Calculated properties

- 4H-SiC (#186), Si_C–Sc_Si pair, 4H polytype, charge 0, spin 1/2, on the quasi-cubic site of C and the quasi-cubic site of Si, about C3v symmetry, nucleus: C with 4 Si at 1.86 to 1.89 Å, 3.18 Å from the atom with the most spin, mean of 6 alike: r2SCAN on HSE06 geometries spin density integrated over the atom's Voronoi cell -0.001 electrons
- IrO2 (#136), tin diffusion by exchange with a vacancy, substitutional on the Ir site, paired with V_Ir: r2SCAN (remark: this method missed its lab check; a structure wasn't relaxed in its final electronic state) extrinsic diffusion activation energy (fixed vacancy concentration) 4.92 eV
- Si30C10O55H30 model of organosilicate glass (SiCOH) with a methyl-to-silicon ratio of 1:3, reaction Si-CH3 + CH3OH → Si-OCH3 + CH4 of one molecule with one Si-CH3 bond, at one 1.83 Å bond picked as typical, with the attacked Si bonded to O at 1.61, O at 1.62, O at 1.64 and C at 1.83 Å, and the leaving C to 3 H and 1 Si at angles of 110°, 111° and 112° to the bond, at the transition state: r2SCAN+rVV10 (remark: the glass is a bond-switching model) Bader atomic charge Q of the attacked silicon centre 3.21 e, Bader charge q(C) of the leaving atom -0.62 e, Bader charge on the O atom of the molecule -1.33 e, Bader charge of the transferred hydrogen 0.56 e
- TiSi2 (#70), rhodium diffusion by exchange with a vacancy, starting from Rh_Si + V_Si, lowest-energy pair with Rh moved to the Ti site, axes a < b < c: r2SCAN net Bader charge of the Rh atom in the transition state -1.15 e, μ(Rh) at the transition state 0 Bohr magnetons, relaxation volume ΔV_rel at the transition state 4.4 Å3, shortest Rh–Si separation in the transition-state geometry 2.34 Å, shortest Rh–Ti separation in the transition-state geometry 2.53 Å
- HBr on the α-cristobalite SiO2(101) facet with 4.9 NH2 moieties per nm², 0.61 intact molecules per nm²: rev-vdW-DF2//r2SCAN+rVV10 (remark: not checked against measurements; the surface is metastable, as it has a lower form; at best metastable, as a reacted form is lower in r2SCAN+rVV10) E_ads (negative for stable adsorption) -0.39 eV
- polar orthorhombic Hf0.5Zr0.5O2 (space group Pca2_1) with 12.5% of the cations replaced by Gd and 6.25% of the anions replaced by F, zero stress, single Hf14Zr14Gd4O60F4 SQS, single domain, axis 1 ∥ long axis, axis 3 ∥ P (fluorite reference): PBEsol (remark: not checked against measurements) elastic constant C44 79 GPa, elastic constant C55 78 GPa, elastic constant C66 110 GPa
- reaction Zn(Me-amd)(C2H5)* → Zn(Me-amd)* + C2H5* on Co(0001), Me-amd: N,N'-dimethylacetamidinate: harmonic transition-state theory on r2SCAN+rVV10//rev-vdW-DF2 (remark: the same calculation in rev-vdW-DF2 missed its lab check on barriers; an earlier saddle may be higher; a reactant or product has no intact minimum) log10 of the reverse rate constant in s⁻¹ at 300 °C, per site at unit coverages -0.1
- a-GaZnO (Ga:Zn = 2:1), O atom (bonded to 3 Ga at 1.85 to 1.97 Å) (the higher in coupling of 2 such), pristine, quenched model 3: LAK on r2SCAN geometries (remark: such values missed their lab check; a learned potential made the glass) C_Q (e²qQ/h) of ¹⁷O 5.09 MHz